| Crystal | Space group | System | Theory | Remark | Peak thermoelectric power factor per relaxation time at 300 K [×10¹⁰ W/(m K² s)] | Peak thermoelectric power factor per relaxation time at 600 K [×10¹⁰ W/(m K² s)] | Peak thermoelectric power factor per relaxation time at 900 K [×10¹⁰ W/(m K² s)] |
|---|---|---|---|---|---|---|---|
| Ba$_{2}$Mg$_{2}$Sb$_{3}$ | C2/m | mobile holes (h⁺) | HSE06+SOC | - | 7.1 | 12 | 16 |
| CuO$_{4}$V | Imma | electrons as charge carriers | r2SCAN+SOC | The undoped crystal's own electrons and holes change the coefficient by 10 μV/K or more up to 10²⁰ per cm³ at 600 K and up to 10²⁰ at 900 K, and the second set's often at heavier doping and lower temperature too. Those values, of which some even have their sign reversed, hang on the gap, and on giving electrons and holes the same relaxation time. r2SCAN usually makes a gap too narrow. HSE06 gives these bands a gap of 1.88 eV | 24 | 36 | 37 |
| InSe$_{2}$Y | R$\bar{3}$m | mobile holes (h⁺) | HSE06+SOC | - | 2.2 | 6.1 | 11 |
| Ba$_{3}$O$_{7}$Ti$_{2}$ | Fmm2 | electrons as charge carriers | r2SCAN+SOC | - | 11 | 22 | 34 |
| Sr3Nb2O8 | R-3m | holes | HSE06+SOC | - | 27 | 35 | 35 |
| O$_{9}$P$_{3}$Sn | P312 | mobile holes (h⁺) | r2SCAN+SOC | The holes are so heavy that they may hop rather than move in bands, which the calculation assumes | 0.77 | 0.40 | 0.27 |
| NaSe$_{2}$Tb | R$\bar{3}$m | mobile holes (h⁺) | hybrid DFT (HSE06) | - | 15 | 40 | 62 |
| magnesium indium telluride | I$\bar{4}$ | mobile holes (h⁺) | HSE06+SOC | - | 6.8 | 20 | 35 |